{"compound": "B2 TaRu", "space_group": "Pm-3m", "method": "optB88-vdW", "remark": "doubtful: the cell is unstable against strain in DFT", "elastic stiffness c11 [GPa]": 133.8, "elastic stiffness c12 [GPa]": 311.4, "elastic stiffness c44 [GPa]": 77.81}
{"compound": "Ta4Al3Ru", "space_group": "Im-3m", "method": "PET-OMat-S (machine-learned potential)", "remark": "doubtful: the cell is unstable against strain in DFT", "elastic stiffness c11 [GPa]": 54.12, "elastic stiffness c12 [GPa]": 230.4, "elastic stiffness c44 [GPa]": 24.92}
{"compound": "Ni2WSb", "space_group": "Fm-3m", "method": "GGA-PBE", "remark": "doubtful: the cell is unstable against strain in DFT", "elastic stiffness c11 [GPa]": 137.8, "elastic stiffness c12 [GPa]": 193.0, "elastic stiffness c44 [GPa]": 41.23}
{"compound": "cubic PbTiO3", "space_group": "Pm-3m", "lab value": "C11 234 GPa (cubic paraelectric, 783 K); PbTiO3 (phase not stated): Poisson's ratio 0.2 (approximate, ceramic with PbTiO3 main phase)", "method": "GGA-PBE", "remark": "doubtful", "elastic stiffness c11 [GPa]": 282.5, "ν_H": 0.276, "longitudinal wave speed c_L in a polycrystal [km s⁻¹]": 6.041}
{"compound": "PbHgS2", "space_group": "R3m", "method": "PET-OMat-S (machine-learned potential)", "elastic stiffness c11 [GPa]": 45.54, "elastic stiffness c12 [GPa]": 33.85, "elastic stiffness c13 [GPa]": 26.91, "elastic stiffness c33 [GPa]": 45.19, "elastic stiffness c44 [GPa]": -8.22}
{"compound": "bcc Hf", "method": "GGA-PBEsol", "remark": "doubtful: the cell is unstable against strain in DFT", "elastic stiffness c11 [GPa]": 80.67, "elastic stiffness c12 [GPa]": 122.1, "elastic stiffness c44 [GPa]": 54.43}
{"compound": "Ru5Co4Ni", "space_group": "P4/mmm", "method": "MACE-MPA-0 (machine-learned potential)", "elastic stiffness c11 [GPa]": 198.9, "elastic stiffness c12 [GPa]": 301.1, "elastic stiffness c13 [GPa]": 246.5, "elastic stiffness c33 [GPa]": 309.5, "elastic stiffness c44 [GPa]": 168.9}
{"compound": "LiAsO2", "space_group": "P4mm", "method": "MACE-MPA-0+D3(BJ) (machine-learned potential)", "remark": "doubtful: it relaxed to a cell whose proportions differ from the given one's by over 8%", "elastic stiffness c11 [GPa]": 66.40, "elastic stiffness c12 [GPa]": 131.5, "elastic stiffness c13 [GPa]": 16.86, "elastic stiffness c33 [GPa]": 36.24, "elastic stiffness c44 [GPa]": -10.16}
{"compound": "Gd2O3", "space_group": "P-3m1", "system": "same cell size and shape as La2O3", "method": "PET-OMat-S+D3(BJ) (machine-learned potential)", "elastic stiffness c11 [GPa]": 129.6, "elastic stiffness c12 [GPa]": 58.06, "elastic stiffness c13 [GPa]": 40.52, "elastic stiffness c33 [GPa]": 108.4, "elastic stiffness c44 [GPa]": 37.75}
{"compound": "CuIn", "space_group": "Pm-3m", "system": "same cell size and shape as AgIn", "method": "MACE-MPA-0 (machine-learned potential)", "elastic stiffness c11 [GPa]": 16.99, "elastic stiffness c12 [GPa]": 19.50, "elastic stiffness c44 [GPa]": -4.12}
{"compound": "CaF2-type PtAl2", "method": "EAM (force field)", "elastic stiffness c11 [GPa]": 132.5, "elastic stiffness c12 [GPa]": 112.3, "elastic stiffness c44 [GPa]": -21.98}
{"compound": "Cu2FCl", "space_group": "P4/mmm", "method": "PET-MAD-S 1.6 (machine-learned potential)", "elastic stiffness c11 [GPa]": 72.05, "elastic stiffness c12 [GPa]": 68.19, "elastic stiffness c13 [GPa]": 72.71, "elastic stiffness c33 [GPa]": 162.0, "elastic stiffness c44 [GPa]": -3.45}